- 4H-SiC, complex formed by a Cl-on-C substitution and a missing Si atom, 4H polytype, charge +2, spin 3/2, on the hexagonal site of Si and the quasi-cubic site of C, about Cs symmetry, nucleus: C with 3 Si at 1.84 to 1.85 Å, with the most spin, mean of 3 alike: r²SCAN on HSE06 geometries (remark: a state with opposed spins is lower; the ground state is unsure; in a test radical the isotropic part was over 25% off the all-electron value) ¹³C isotropic hyperfine parameter a_iso 50.4 MHz, b(¹³C) (where A∥ = a + 2b) 21.7 MHz